monoclinic Ba3Ga4Ge2 in C2/m, -0.75% biaxial strain in the (001) plane | BEEF-vdW | electronic DOS in a window of about ±0.2 eV centered on the Fermi energy 0.440 states/eV per atom
RuNi2Al3 in P-3m1 | rev-vdW-DF2 | electronic DOS in a window of about ±0.2 eV centered on the Fermi energy 0.508 states/eV per atom
W2Pt3 in I4/mmm, on the lattice of V2Pt3 | PBEsol | electronic DOS in a window of about ±0.2 eV centered on the Fermi energy 0.765 states/eV per atom
Ta3Ir2PdGaAlIn in Pm, +1.5% uniaxial strain along [001], other dimensions held | OFR2 | electronic DOS in a window of about ±0.2 eV centered on the Fermi energy 0.457 states/eV per atom
1T-CrTe2, on the lattice of NbTe2 | HSE06 | electronic DOS in a window of about ±0.2 eV centered on the Fermi energy 0.327 states/eV per atom | spin polarization ratio near the Fermi energy 31.57 % | highest spin moment of any atom 3.224 μB
monoclinic Mg2Ge3 in C2/m | optB86b-vdW | electronic DOS in a window of about ±0.2 eV centered on the Fermi energy 0.458 states/eV per atom
NbSnTe4 in C2/m | rev-vdW-DF2 | electronic DOS in a window of about ±0.2 eV centered on the Fermi energy 0.425 states/eV per atom
tetragonal Ti4O5 in I4/m, +2% biaxial strain in the (001) plane, other dimensions held | PBEsol | electronic DOS in a window of about ±0.2 eV centered on the Fermi energy 0.482 states/eV per atom | strain energy 12.46 meV per atom | ⟨σ_∥⟩ (tension positive) 9.603 GPa